{"formula": "rhombohedral Hf3TiN4", "sg": "R-3m", "case": "+3% biaxial strain in the (0001) plane", "xc": "optB88-vdW", "calculated band-gap energy [eV]": 0.00}
{"formula": "monoclinic Co4Ge7Si", "sg": "C2", "case": "-0.75% uniaxial strain along [100]", "xc": "RPBE", "average DOS within approximately ±0.4 eV of the Fermi level [states/eV per atom]": 0.418}
{"formula": "monoclinic TiVSi4", "sg": "P2/c", "case": "-2% uniaxial strain along [100]", "xc": "LDA", "cell volume per atom [A^3/atom]": 12.8}
{"formula": "tetragonal NaLaHf2O6", "sg": "I-42m", "case": "-2% biaxial strain in the (110) plane", "xc": "r2SCAN", "cell volume per atom [A^3/atom]": 12.8}